[PBEsol] Fe2Co3Si3 (Amm2) (remark: doubtful: the cell and its end members may not have kept one structure): Fe₅Si₃–Co₅Si₃ mixing energy (Cmmm endmembers as reference) = 36.11 meV atom⁻¹